{"compound": "Sn3ZnO4", "space_group": "Amm2", "system": "sheet, 1 layer", "method": "HSE06+D3", "cleaving energy [J/m2]": 0.3}
{"compound": "Hf4FeP", "space_group": "P4/mcc", "system": "Cl_P, 1 in every 4 substituted", "method": "PET-MAD-S 1.6 (machine-learned potential)", "energy of substitution [eV]": 1.7}
{"compound": "Ca2MgPt4Ge3", "space_group": "C222", "system": "v_Pt^{0} (site 2 of 3), 30-atom simulation cell, with respect to the elemental phases", "method": "MACE-MPA-0 (machine-learned potential)", "remark": "doubtful", "formation energy E_f [eV]": 1.3}
{"compound": "tetragonal Heusler Rh2CoSb", "system": "(100)-oriented surface, 7.9 Å thick", "method": "rVV10", "near-Fermi-level density of states (DOS, window half-width ≈ 0.2 eV) [states/eV per atom]": 1.058, "spin polarization near the Fermi level [%]": -25.80, "maximum atom-resolved spin moment [μ_B]": 1.819}
{"compound": "lithium orthoniobate", "space_group": "I-43m", "method": "evGW0@r2SCAN", "calculated largest eigenvalue gap in the neighborhood of the Fermi level [eV]": 6.510, "calculated E_gap (HOMO-LUMO) [eV]": 6.510}
{"compound": "Ba2MgAl7", "space_group": "P-4m2", "system": "v_Al^{0} (site 3 of 5), 30-atom simulation cell, with respect to the elemental phases", "method": "HSE06", "remark": "doubtful: it includes the strain energy of another functional's geometry", "formation energy E_f [eV]": 1.3}
{"compound": "Ba3Sc4O9", "space_group": "R-3m", "system": "Rb_Ba (9-fold site), doped with 16.7% rubidium", "method": "HSE06", "remark": "doubtful: the cell isn't fully relaxed", "calculated largest eigenvalue gap in the neighborhood of the Fermi level [eV]": 4.584, "calculated E_gap (HOMO-LUMO) [eV]": 0.000, "total spin moment ms of the cell [μ_B]": 0.500, "maximum atom-resolved spin moment [μ_B]": 0.204}
{"compound": "ordered Mo1.5W1.5Al4", "space_group": "Amm2", "method": "r2SCAN", "density [g/cm³]": 8.228, "⟨dNN⟩ [Å]": 2.689, "a-axis length [Å]": 4.535, "b-axis lattice constant [Å]": 4.536, "c-axis lattice parameter [Å]": 20.70, "average bond length from W to its 14 closest atoms [Å]": 2.878}
{"compound": "PtCu3", "space_group": "Pm-3m", "system": "Zr substituting for Cu, 1 in 24", "method": "PBEsol", "energy of substitution [eV]": -1.7}
{"compound": "Te2As2Se", "system": "sheet", "method": "HISS", "E_vac − E_VBM [eV]": 5.4}
{"compound": "Zn2AlNO2", "space_group": "Cmc21", "system": "Pb_Al, 1 in every 6 substituted", "method": "MACE-MPA-0+D3(BJ) (machine-learned potential)", "energy of substitution [eV]": 5.8}
{"compound": "ordered Cd0.2Hg0.8S0.4Se0.6", "space_group": "Imm2", "system": "(100)-oriented surface, 6.4 Å thick", "method": "PBEsol", "E_vac − E_VBM [eV]": 5.4}
{"compound": "CaZnSi", "space_group": "P63/mmc", "system": "(11-20) surface, 6.3 Å film", "method": "LDA", "γ_surf [J/m2]": 1.6}
{"compound": "BaPd2Al5", "space_group": "Immm", "method": "r2SCAN+rVV10", "E_f [eV per atom]": -0.6}
{"compound": "ordered PtS1.5Se0.5", "system": "sheet", "method": "SCAN+rVV10", "E_vac − E_VBM [eV]": 6.4}
{"compound": "ScZr4N5", "space_group": "I4/m", "method": "r2SCAN+SOC", "near-Fermi-level density of states (DOS, window half-width ≈ 0.2 eV) [states/eV per atom]": 0.274}